When GaAlSTe2 (No. 9) is calculated with DFT (r2SCAN), the ΔHf is -0.65 eV atom⁻¹.

When BaCaMg (I4mm) is calculated with PBEsol+SOC (remark: doubtful: it includes the strain energy of another functional's geometry), the ΔHf is -0.03 eV atom⁻¹.